Computed values

formula	case	theory	remark	result
the aqueous cleavage of the Ge-O bond of GeCl2(OH)-OGeH3 (a cluster model of GeO2) by HF2⁻	3 further explicit waters, etchant at 1 mol/L, associative path	r2SCAN-D4/SMD//B3LYP-D4	this method missed its lab check	Gibbs energy barrier at 25 °C (largest rise from the reactants or any minimum reached first) 30.7 kJ/mol; log10 of the Eyring rate per bond in s⁻¹ (25 °C, 1 mol/L of etchant) 7.4
aqueous cleavage of the Si-Ge bond of Si(OSiH3)2(GeH3)-GeH3 (a cluster model of SiGe under its native oxide) by F⁻	microsolvated by 3 extra waters, 1 mol/L etchant, associative route, not the most favorable path found	LC-ωPBE-D3(BJ)/SMD//B3LYP-D4	this method missed its lab check; ωB97M-V's barriers for Ge and SiGe are far above those from measured etch rates	Gibbs energy barrier at 25 °C (largest rise from the reactants or any minimum reached first) 68.3 kJ/mol
Si–Si bond cleavage in the silicon cluster model SiH2(SiH3)-SiH3 by HF2⁻ in the presence of NH4⁺ in aqueous solution	extra explicit H2O: 3, etchant: 1 M and preassociated, path: direct, adduct-free, not the lowest found	LC-ωPBE-D3(BJ)/SMD//B3LYP-D4	this method missed its lab check	Gibbs energy barrier at 25 °C (largest rise from the reactants or any minimum reached first) 117.9 kJ/mol
Si–O bond cleavage in Si(NH2)(OH)2-OSiH3 (silicon oxynitride cluster model) via acid hydrolysis with H3O⁺ in water	microsolvated by 3 extra waters, 1 mol/L etchant, associative route, not the most favorable path found	ωB97M-V/C-PCM//B3LYP-D4	this method missed its lab check	Gibbs energy barrier at 25 °C (largest rise from the reactants or any minimum reached first) 36.5 kJ/mol
Si nitride Si-N bond cleavage by HF2⁻ (Si(OH)3-NHSiH3 cluster, aqueous phase)	3 additional explicit H₂O, etchant at 1 mol L⁻¹, associative reaction path	ωB97M-V/C-PCM//B3LYP-D4	this method missed its lab check; ωB97M-V's Si-N barriers are far below those from measured etch rates	Gibbs energy barrier at 25 °C (largest rise from the reactants or any minimum reached first) 62.3 kJ/mol; log10 of the Eyring rate per bond in s⁻¹ (25 °C, 1 mol/L of etchant) 1.9
the aqueous cleavage of the Si-H bond of Si(OSiH3)3-H (a cluster model of silicon's native oxide) by F⁻	3 further explicit waters, etchant at 1 mol/L, associative path	DLPNO-CCSD(T)/CBS//B3LYP-D4 plus ωB97M-V/SMD solvation	this method missed its lab check	Gibbs energy barrier at 25 °C (largest rise from the reactants or any minimum reached first) 91.6 kJ/mol; log10 of the Eyring rate per bond in s⁻¹ (25 °C, 1 mol/L of etchant) -3.3
Si-N bond breaking in silicon nitride (modeled by the cluster Si(NH2)2F-NHSiH3) by H2O with assistance from 1,2-ethanediamine in aqueous solution	3 additional explicit H₂O, etchant at 1 mol L⁻¹, associative reaction path	PBE0-D3(BJ)/SMD//B3LYP-D4	this method missed its lab check; probably overstates the barrier, as another protonated group would leave first; ωB97M-V's Si-N barriers are far below those from measured etch rates	Gibbs energy barrier at 25 °C (largest rise from the reactants or any minimum reached first, even off the path) 46.8 kJ/mol; log10 of the Eyring rate per bond in s⁻¹ (25 °C, 1 mol/L of etchant) 4.6
Sn-O scission by HCl(aq) in Sn(CH3)(OH)2-OSn(OH)2CH3 (Sn-oxo resist cluster model)	3 extra explicit H2O, [preassociated etchant] = 1 M, via initial coordination of the entering group to the metal	ωB97M-V/SMD//B3LYP-D4	this method missed its lab check; the metal has fewer neighbors than in many solids, so may react far more easily than its film; the metal may hold too few waters; ωB97M-V's barriers on metals are below measured ones; forms with a further bridge, which can be much lower, were left out	Gibbs energy barrier at 25 °C (largest rise from the reactants or any minimum reached first) 32.0 kJ/mol; log10 of the Eyring rate per bond in s⁻¹ (25 °C, 1 mol/L of preassociated etchant) 7.2
the aqueous cleavage of the Si-O bond of Si(CH=CH2)(OH)2-OSiH3 (a cluster model of a low-k film or a silane's monolayer) by HF	3 further explicit waters, etchant at 1 mol/L, associative path	r2SCAN-D4/SMD//B3LYP-D4	this method missed its lab check	Gibbs energy barrier at 25 °C (largest rise from the reactants or any minimum reached first) 43.2 kJ/mol; log10 of the Eyring rate per bond in s⁻¹ (25 °C, 1 mol/L of etchant) 5.2
reaction in water in which H2O2 oxidizes the Si–H bond of Si(SiH3)3–H (a molecular model of silicon)	multistep oxidation in 1 M etchant with 3 extra explicit solvent waters	ωB97M-V/C-PCM//B3LYP-D4	this method missed its lab check	Gibbs energy barrier at 25 °C (largest rise from the reactants or any minimum reached first) 154.8 kJ/mol; log10 of the Eyring rate per bond in s⁻¹ (25 °C, 1 mol/L of etchant) -14.3
aqueous cleavage of the Hf-O bond of Hf(OH)3-OAl(OH)2(H2O) (a cluster model of doped or mixed HfO2) by water	hydrolysis in pure H₂O, 3 explicit waters in addition to the reactants	ωB97M-V/C-PCM//B3LYP-D4	this method missed its lab check; the metal has fewer neighbors than in many solids, so may react far more easily than its film; the metal may hold too few waters; ωB97M-V's barriers on metals are below measured ones; forms with a further bridge, which can be much lower, were left out	Gibbs energy barrier at 25 °C (largest rise from the reactants or any minimum reached first) 84.2 kJ/mol; log10 of the Eyring rate per bond in s⁻¹ (25 °C, in pure water) -2.0
acid hydrolysis of the Si–O bond in the SiO2 cluster model Si(OSiH3)2(OH)-OSiH3 by aqueous H3O⁺	3 additional explicit H₂O, etchant at 1 mol L⁻¹, associative reaction path	PBE0-D3(BJ)/SMD//B3LYP-D4	this method missed its lab check; probably too high, as the hydronium must stay beside the bond	Gibbs energy barrier at 25 °C (largest rise from the reactants or any minimum reached first) 90.5 kJ/mol; log10 of the Eyring rate per bond in s⁻¹ (25 °C, 1 mol/L of etchant) -3.1
the aqueous cleavage of the Ge-H bond of GeH(GeH3)2-H (a cluster model of germanium) by OH⁻	1 further explicit water, etchant at 1 mol/L, direct path with no adduct	LC-ωPBE-D3(BJ)/SMD//B3LYP-D4	this method missed its lab check; with so few waters the separated reactants lie too high, so the etchant seems too reactive; ωB97M-V's barriers for Ge and SiGe are far above those from measured etch rates	Gibbs energy barrier at 25 °C (largest rise from the reactants or any minimum reached first) 104.7 kJ/mol; log10 of the Eyring rate per bond in s⁻¹ (25 °C, 1 mol/L of etchant) -5.5
aqueous Si(OH)3-CH2SiH3 + H3O⁺ acid hydrolysis reaction (Si–C cleavage, cluster model of SiC or SiCO)	adduct-free direct alternative to the lowest reaction path identified, at 1 M etchant with 2 more explicit waters	r2SCAN-D4/SMD//B3LYP-D4	this method missed its lab check; probably too high, as the hydronium must stay beside the bond	Gibbs energy barrier at 25 °C (largest rise from the reactants or any minimum reached first) 135.8 kJ/mol
Si nitride Si-N bond cleavage by OH⁻ (Si(OH)3-NHSiH3 cluster, aqueous phase)	3 additional explicit H₂O, etchant at 1 mol L⁻¹, associative reaction path	ωB97M-V/C-PCM//B3LYP-D4	this method missed its lab check; ωB97M-V's Si-N barriers are far below those from measured etch rates	Gibbs energy barrier at 25 °C (largest rise from the reactants or any minimum reached first) 58.8 kJ/mol; log10 of the Eyring rate per bond in s⁻¹ (25 °C, 1 mol/L of etchant) 2.5
In–O bond cleavage in In(OH)2(H2O)-OIn(OH)2(H2O) (a cluster model of In2O3) by H2PO4⁻ in aqueous solution	pathway with the entering group first bound to the metal, at 1 M etchant with 3 more explicit waters	ωB97M-V/C-PCM//B3LYP-D4	this method missed its lab check; the metal has fewer neighbors than in many solids, so may react far more easily than its film; the metal may hold too few waters; ωB97M-V's barriers on metals are below measured ones; forms with a further bridge, which can be much lower, were left out	Gibbs energy barrier at 25 °C (largest rise from the reactants or any minimum reached first) 61.9 kJ/mol; log10 of the Eyring rate per bond in s⁻¹ (25 °C, 1 mol/L of etchant) 2.0
the aqueous cleavage of the Si-Sn bond of SiF3-SnH3 (a cluster model of SiGeSn) by HF2⁻	3 further explicit waters, etchant at 1 mol/L, an alternative to the lowest path found, associative path	PBE0-D3(BJ)/SMD//B3LYP-D4	this method missed its lab check; rough, as a constrained structure stands in for a saddle	Gibbs energy barrier at 25 °C (largest rise from the reactants or any minimum reached first) 28.1 kJ/mol
the aqueous cleavage of the Si-Ge bond of SiH2(GeH3)-GeH3 (a cluster model of SiGe) by water (helped by H3PO4)	3 further explicit waters, etchant at 1 mol/L, an alternative to the lowest path found, direct path with no adduct	LC-ωPBE-D3(BJ)/SMD//B3LYP-D4	this method missed its lab check; ωB97M-V's barriers for Ge and SiGe are far above those from measured etch rates	Gibbs energy barrier at 25 °C (largest rise from the reactants or any minimum reached first) 149.9 kJ/mol
HF-mediated Si–N bond scission in aqueous solution at a SiF-NH vertex of the Si4(NH)6 cage (silicon nitride cluster model, H on the other vertices)	3 additional explicit H₂O, etchant at 1 mol L⁻¹, associative reaction path	ωB97M-V/C-PCM//B3LYP-D4	this method missed its lab check; ωB97M-V's Si-N barriers are far below those from measured etch rates	Gibbs energy barrier at 25 °C (largest rise from the reactants or any minimum reached first) 41.0 kJ/mol; log10 of the Eyring rate per bond in s⁻¹ (25 °C, 1 mol/L of etchant) 5.6
the aqueous cleavage of the Si-Si bond of Si(SiH3)F2-SiH3 (a cluster model of silicon) by OH⁻	3 further explicit waters, etchant at 1 mol/L, an alternative to the lowest path found, associative path	DLPNO-CCSD(T)/CBS//B3LYP-D4 plus ωB97M-V/SMD solvation	this method missed its lab check	Gibbs energy barrier at 25 °C (largest rise from the reactants or any minimum reached first) 40.7 kJ/mol
aqueous cleavage of the Si-O bond of Si(OH)3-OB(OH)3⁻ (a cluster model of borosilicate glass) by F⁻	microsolvated by 3 extra waters, 1 mol/L etchant, associative route, not the most favorable path found	ωB97M-V/C-PCM//B3LYP-D4	this method missed its lab check; continuum solvation is poor at so high a charge	Gibbs energy barrier at 25 °C (largest rise from the reactants or any minimum reached first) 75.3 kJ/mol
the aqueous oxidation of the Si-H bond of Si(SiH3)(PH2)(OH)-H (a cluster model of silicon with phosphorus) by peracetic acid	3 further explicit waters, etchant at 1 mol/L, an alternative to the lowest path found, one-step oxidation	ωB97M-V/C-PCM//B3LYP-D4	this method missed its lab check; probably too high, as this functional overestimates saddles with a long O-O bond	Gibbs energy barrier at 25 °C (largest rise from the reactants or any minimum reached first) 137.6 kJ/mol
aqueous Si-Cl bond breaking on post-halogen-etch Si (Si(SiH3)3-Cl cluster) with HF as the attacking species	3 additional explicit H₂O, etchant at 1 mol L⁻¹, associative reaction path	ωB97M-V/C-PCM//B3LYP-D4	this method missed its lab check; rough, as its top isn't a saddle; a lower path may exist	Gibbs energy barrier at 25 °C (largest rise from the reactants or any minimum reached first) 64.0 kJ/mol; log10 of the Eyring rate per bond in s⁻¹ (25 °C, 1 mol/L of etchant) 1.6
breaking of the germanium–germanium bond in Ge(GeH3)(OH)2-GeH3 (a molecular model of germanium) by HF-assisted reaction with liquid water	adduct-free direct alternative to the lowest reaction path identified, at 1 M etchant with 3 more explicit waters	ωB97M-V/SMD//B3LYP-D4	this method missed its lab check; ωB97M-V's barriers for Ge and SiGe are far above those from measured etch rates	Gibbs energy barrier at 25 °C (largest rise from the reactants or any minimum reached first) 150.9 kJ/mol
aqueous cleavage of the Si-O bond of Si-OH at a corner of the cube Si8O12, whose other corners bear H (a cluster model of SiO2) by HF with H3O⁺	associative route in 1 M pre-associated etchant with 3 extra explicit solvent waters	r2SCAN-D4/SMD//B3LYP-D4	this method missed its lab check	Gibbs energy barrier at 25 °C (largest rise from the reactants or any minimum reached first) 69.2 kJ/mol; log10 of the Eyring rate per bond in s⁻¹ (25 °C, 1 mol/L of preassociated etchant) 0.7
the aqueous cleavage of the Sn-O bond of Sn(OH)3-OSn(OH)3 (a cluster model of SnO2) by H2SO4	3 further explicit waters, etchant at 1 mol/L, its parts already together, a path on which the metal first binds the new group	ωB97M-V/C-PCM//B3LYP-D4	this method missed its lab check; the metal has fewer neighbors than in many solids, so may react far more easily than its film; the metal may hold too few waters; ωB97M-V's barriers on metals are below measured ones; forms with a further bridge, which can be much lower, were left out	Gibbs energy barrier at 25 °C (largest rise from the reactants or any minimum reached first) 65.2 kJ/mol; log10 of the Eyring rate per bond in s⁻¹ (25 °C, 1 mol/L of preassociated etchant) 1.4
acid hydrolysis of the Si–N bond in the silicon nitride cluster model Si(NH2)2F-NHSiH3 by H3O⁺ in aqueous solution	1 further explicit water, etchant at 1 mol/L, an alternative to the lowest path found, associative path	PBE0-D3(BJ)/SMD//B3LYP-D4	this method missed its lab check; with so few waters the separated reactants lie too high, so the etchant seems too reactive; ωB97M-V's Si-N barriers are far below those from measured etch rates	Gibbs energy barrier at 25 °C (largest rise from the reactants or any minimum reached first) 73.6 kJ/mol
the aqueous cleavage of the Nb-O bond of NbO(OH)2-ONbO(OH)2 (a cluster model of Nb2O5) by water	3 further explicit waters, in pure water, hydrolysis	PBE0-D3(BJ)/SMD//B3LYP-D4	this method missed its lab check; the metal has fewer neighbors than in many solids, so may react far more easily than its film; the metal may hold too few waters; ωB97M-V's barriers on metals are below measured ones; forms with a further bridge, which can be much lower, were left out	Gibbs energy barrier at 25 °C (largest rise from the reactants or any minimum reached first) 41.1 kJ/mol; log10 of the Eyring rate per bond in s⁻¹ (25 °C, in pure water) 5.6
breaking of the Ga-P bond in a cluster model of GaP, GaCl2(H2O)-PH2, on reaction with HF in the aqueous phase	with 3 more explicit water molecules and 1 mol dm⁻³ etchant, entering group attaches to the metal first, not the most favourable route found	r2SCAN-D4/SMD//B3LYP-D4	this method missed its lab check; the metal has fewer neighbors than in many solids, so may react far more easily than its film; the metal may hold too few waters; ωB97M-V's barriers on metals are below measured ones	Gibbs energy barrier at 25 °C (largest rise from the reactants or any minimum reached first) 30.4 kJ/mol
aqueous-phase reaction in which peroxyacetic acid oxidizes the Si–H bond of the silicon model cluster Si(SiH3)F2–H	multistep oxidation in 1 M etchant with 3 extra explicit solvent waters	ωB97M-V/C-PCM//B3LYP-D4	this method missed its lab check	Gibbs energy barrier at 25 °C (largest rise from the reactants or any minimum reached first) 85.7 kJ/mol; log10 of the Eyring rate per bond in s⁻¹ (25 °C, 1 mol/L of etchant) -2.2
aqueous cleavage of the Si-N bond of Si(NHSiH3)3-NH2 (a cluster model of silicon nitride) by HO2⁻ (keeping its O-O bond)	3 additional explicit H₂O, etchant at 1 mol L⁻¹, associative reaction path	LC-ωPBE-D3(BJ)/SMD//B3LYP-D4	this method missed its lab check; ωB97M-V's Si-N barriers are far below those from measured etch rates	Gibbs energy barrier at 25 °C (largest rise from the reactants or any minimum reached first) 54.6 kJ/mol; log10 of the Eyring rate per bond in s⁻¹ (25 °C, 1 mol/L of etchant) 3.2
the aqueous oxidation of the Si-H bond of SiH(SiH3)2-H (a cluster model of silicon) by ClO⁻	3 further explicit waters, etchant at 1 mol/L, multistep oxidation	r2SCAN-D4/SMD//B3LYP-D4	this method missed its lab check	Gibbs energy barrier at 25 °C (largest rise from the reactants or any minimum reached first) 51.4 kJ/mol; log10 of the Eyring rate per bond in s⁻¹ (25 °C, 1 mol/L of etchant) 3.8